Crystal  Space group  Case  Functional  Remark  Result
Y3Cu2Ga7  R-3m  neutral Ga vacancy (6-fold site), 48-atom cell  optB88-vdW  -  density of states within about 0.4 eV of the Fermi level 0.407 states/eV per atom
Ge3Si7C2  Cm  N substituting for C (next to 2 Ge and 2 Si), 1 in 6  HSE06  -  density of states within about 0.4 eV of the Fermi level 0.075 states/eV per atom
monoclinic TiZrTe<sub>4</sub>  P2/m, no. 10  -  rev-vdW-DF2  doubtful  density of states within about 0.4 eV of the Fermi level 0.451 states/eV per atom
trigonal WNb<sub>5</sub>C<sub>3</sub>  P3m1, no. 156  Zr<sub>W</sub> center, 1/4 substitution  HSE12s  -  density of states within about 0.4 eV of the Fermi level 0.302 states/eV per atom
h-GaTe  -  Pb<sub>Te</sub> center, 1/16 substitution  rVV10  -  density of states within about 0.4 eV of the Fermi level 0.186 states/eV per atom
monoclinic V<sub>3</sub>NbO<sub>8</sub>  Cm, no. 8  -  PBEsol  -  density of states within about 0.4 eV of the Fermi level 0.429 states/eV per atom; spin polarisation near the Fermi level 88.48 %; largest spin moment on one atom 1.210 μB
Mg4AuCu intermetallic  I422  Ag_{Cu} defect, sublattice concentration 1/4  r²SCAN  -  density of states within about 0.4 eV of the Fermi level 0.335 states/eV per atom
cubic CuMoTi<sub>2</sub>  Fm-3m, no. 225  Mo<sub>Ti</sub><sup>×</sup> center, 32-atom simulation cell  N12  -  density of states within about 0.4 eV of the Fermi level 0.874 states/eV per atom
orthorhombic Zn<sub>6</sub>CoIr  Pmm2, no. 25  Ga<sub>Zn</sub> center (site 1 of 4), 1/24 substitution  PBEsol  -  density of states within about 0.4 eV of the Fermi level 0.434 states/eV per atom
tetragonal Ga<sub>3</sub>Co<sub>2</sub>V  P4/mmm, no. 123  Si<sub>Ga</sub> center (13-fold site), 1/12 substitution  PBEsol  -  density of states within about 0.4 eV of the Fermi level 0.680 states/eV per atom; spin polarisation near the Fermi level 3.20 %; net spin moment of the cell 0.972 μB; largest spin moment on one atom 0.156 μB
monoclinic Ni<sub>3</sub>PdN  C2/m, no. 12  -  PBEsol  -  density of states within about 0.4 eV of the Fermi level 1.234 states/eV per atom
trigonal Bi<sub>2</sub>AuZr<sub>6</sub>  P31m, no. 157  -  LDA (VWN)  -  density of states within about 0.4 eV of the Fermi level 0.786 states/eV per atom
cubic Co<sub>21</sub>Mn<sub>2</sub>B<sub>6</sub>  Fm-3m, no. 225  Ga<sub>B</sub> center, 1/6 substitution  HSE06  -  density of states within about 0.4 eV of the Fermi level 0.285 states/eV per atom; spin polarisation near the Fermi level -27.42 %; net spin moment of the cell 42.6 μB; largest spin moment on one atom 3.945 μB
orthorhombic Nb<sub>2</sub>TaSi<sub>6</sub>  C222, no. 21  Ga<sub>Si</sub> center (next to 2 Nb, 9 Si and 3 Ta), 1/24 substitution  MS1  -  density of states within about 0.4 eV of the Fermi level 0.304 states/eV per atom
SrAu3Ag2  P6/mmm  Cu substituting for Au, 1 in 18  HSE06  -  density of states within about 0.4 eV of the Fermi level 0.336 states/eV per atom
moncheite (PtTe<sub>2</sub>)  -  Sn<sub>Te</sub> center, dopant: Sn, 5.56%  r2SCAN+SOC  -  density of states within about 0.4 eV of the Fermi level 0.339 states/eV per atom
1T-PtSe<sub>2</sub>  -  B<sub>Pt</sub> center, 1/9 substitution  MS1  -  density of states within about 0.4 eV of the Fermi level 0.211 states/eV per atom
tetragonal Al<sub>5</sub>RuMo<sub>2</sub>  P4/mmm, no. 123  V<sub>Al</sub><sup>×</sup> center (next to 8 Al and 4 Mo), 32-atom simulation cell  TPSS  -  density of states within about 0.4 eV of the Fermi level 0.716 states/eV per atom
orthorhombic SnHgAg<sub>2</sub>Se<sub>2</sub>Te<sub>2</sub>  Fmm2, no. 42  -  OFR2  -  density of states within about 0.4 eV of the Fermi level 0.156 states/eV per atom
TaNi4P2  P42/mnm  neutral Ni vacancy, 28-atom cell  HSE06  -  density of states within about 0.4 eV of the Fermi level 0.422 states/eV per atom
CsCl-type RuTi  -  Cd<sub>Ru</sub> center, 1/16 substitution  r²SCAN  -  density of states within about 0.4 eV of the Fermi level 0.334 states/eV per atom
orthorhombic Ag<sub>2</sub>GeSiTe<sub>4</sub>  Fmm2, no. 42  Au<sub>Ge</sub> center, 1/4 substitution  PBEsol  -  density of states within about 0.4 eV of the Fermi level 0.260 states/eV per atom
tetragonal Ru<sub>4</sub>Ba<sub>4</sub>AsP<sub>3</sub>  I4mm, no. 107  -  BEEF-vdW  -  density of states within about 0.4 eV of the Fermi level 0.617 states/eV per atom
rhombohedral Zn<sub>2</sub>Rh<sub>3</sub>MgO<sub>8</sub>  R-3m, no. 166  Mg<sub>Rh</sub><sup>×</sup> center, 28-atom simulation cell  r²SCAN  -  density of states within about 0.4 eV of the Fermi level 0.564 states/eV per atom